Computed values

a-SiO$_{2}$ with an OH site density of 4.1 sites/nm², reaction O-H* + HfI4 → O-HfI3* + HI at a full inhibitor layer of butylphosphonic acid (bound by BuPO3H2 + OH* → PC4H10O3* + H2O; 3.4 per nm²), slab cell with a surface area of 1.45 nm² / rev-vdW-DF2//r2SCAN+rVV10 (remark: not checked against measurements; an unconfirmed saddle; one patch of a glass that a learned potential made; the slab has a lower form) / transition-state energy (relative to the separated reactants): 1.39 eV / activation barrier (from the adsorbed state): 2.61 eV / shift of the transition-state energy by the inhibitor (inhibited less uninhibited surface, each at its best site): 1.97 eV
diamond cubic Si (Fd-3m), interstitial Na, charge +1, no free-carrier scattering, 1e20 defects/cm³, 300 K, relaxation-time approximation / PBEsol (partly with r2SCAN force constants) + T-matrix and Boltzmann transport (remark: the same calculation in r2SCAN missed its lab check on dopants that give free carriers) / phonon frequency (below which 50% of the heat is carried): 1.7 THz / phonon mean free path (below which 50% of the heat is carried): 1200 nm
melt-quenched amorphous InGaZnO$_{4}$ (quench rate 270 K/ps), H atom (of a hydroxyl; nearest O at 1.000 and 1.62 Å; its O has Zn at 1.98 Å (which has 4 O), Zn at 2.03 Å (4 O), In at 2.31 Å (4 O)) at interstitial H (charge -1; as a hydroxyl; nearest metals Zn at 2.5 Å, Ga at 2.6 Å, Zn at 2.6 Å, Ga at 2.8 Å and In at 2.8 Å) / r²SCAN (remark: such values missed their lab check, which had only other elements; a learned potential made the glass; it may ionize in a larger cell; metals trap two of the electrons, and in HSE06 such forms are almost never as stable as charge +1) / quadrupole coupling C_Q of ²H: 0.190 MHz / field-gradient asymmetry η: 0.04
Ni$_{2}$Al$_{3}$ (P$\bar{3}$m1, no. 164), interstitial tungsten / r²SCAN / relaxation volume (180-site supercell): 10.3 Å³ / distance from the defect atom to the nearest Al atom: 2.56 Å / Bader charge of the W defect atom: -2.89 e
Pca2₁ ZrO$_{2}$ with 6.25% Ba on cation sites, compensated by vacancies on 3.12% of O sites, unstressed, disorder represented by a single Zr$_{30}$Ba$_{2}$O$_{62}$ quasirandom cell / GGA-PBEsol (remark: not checked against measurements) / calculated band gap (counting any defect levels): 3.64 eV
4H-SiC, diffusion of interstitial vanadium, path: the lowest for long-range travel within one plane, charge +2 / r²SCAN (remark: the supercell may bias an open shell's anisotropy; not checked against measurements) / slope of the migration barrier with tensile biaxial strain in the (001) plane: 58 meV/% / slope of the migration barrier with tensile strain under uniaxial stress along [100] (minimum over orientations): -15 meV/% / slope of the migration barrier with tensile strain under uniaxial stress along [100] (maximum over orientations): 68 meV/%
reaction Ru(chd)(CO)3* + O* → Ru(cyclo[CH2CHCHCHCHCH])(CO)3* + OH* on Ru(0001), chd: 1,3-cyclohexadiene / optB88-vdW//rev-vdW-DF2 (remark: this method puts whole depositions too far uphill) / reaction energy (each species adsorbed separately): 0.43 eV
polar orthorhombic (Pca21) Hf0.5Zr0.5O2 with V on 6.25% of the cation sites and N on 3.12% of the anion sites, stress-free, one quasi-random Hf15Zr15V2O62N2 cell, uniform polarization reversal with oxygen crossing the cation planes, through Pbcm / r²SCAN (remark: the same calculation in r2SCAN+rVV10 missed its lab check; real films switch at far lower fields) / intrinsic coercive field from the path's steepest slope (forward): 15.1 MV/cm / intrinsic coercive field from the path's steepest slope (backward): 15.1 MV/cm
the gas-phase ligand exchange WOF4 + SiH2Cl2 → WOClF3 + SiH2ClF / ωB97M-V//ωB97X-D3(BJ) (remark: not checked against measurements) / reaction enthalpy at 298 K: -16.8 kJ/mol / Gibbs energy of reaction at 100 °C and 1 bar: -22.8 kJ/mol / Gibbs energy of reaction at 200 °C and 1 bar: -24.3 kJ/mol / Gibbs energy of reaction at 300 °C and 1 bar: -25.8 kJ/mol / Gibbs energy of reaction at 400 °C and 1 bar: -27.2 kJ/mol
bare W(110), inhibitor layer of 1-hexene (bound by BuCHCH2 → C6H11* + ½ H2), 1.48 nm² cell / rev-vdW-DF2//r2SCAN+rVV10 (remark: r2SCAN+rVV10 missed its lab check on layers' densities and losses) / reaction energy per added molecule (from 0 to 0.7 per nm²): -1.90 eV / reaction energy per added molecule (from 0.7 to 1.3 per nm²): -1.99 eV / reaction energy per added molecule (from 1.3 to 2 per nm²): -1.42 eV / reaction energy per added molecule (from 2 to 2.7 per nm²): -1.90 eV / reaction energy per added molecule (from 2.7 to 3.4 per nm²): -0.41 eV / reaction energy per added molecule (from 3.4 to 4 per nm²): 0.05 eV
gas-phase reaction Si(CH3)3(N(CH3)2) + Si(O)(OSiH3)3 → Si(CH2)(CH3)2(N(CH3)2) + Si(OH)(OSiH3)3, second reactant: a molecular model of a non-bridging oxygen, which is an Si-O radical; surface modeled: silica / ωB97X-D3(BJ) / activation entropy at 298 K and 1 bar (from separated reactants, doublet path): -237.6 J/(mol K) / zero-point contribution to the activation enthalpy (from separated reactants, doublet path): -1.2 kJ/mol
β-Si$_{3}$N$_{4}$(0001) with 6.0 NH$_{2}$/nm² and 6.0 NH/nm², band of the skeletal bend at N bonded to two C and Hf (mixed with the skeletal bend at Hf bonded to five N; 3 modes per cell) at the reacting site after the step N-H* + Hf(NEtMe)4 → N-Hf(NEtMe)3* + HNEtMe, A$_{cell}$ = 1.5 nm² / rev-vdW-DF2 (remark: such values missed their lab check in r2SCAN+rVV10; the product may have lower forms) / harmonic wavenumber (intensity-weighted mean): 422 cm-1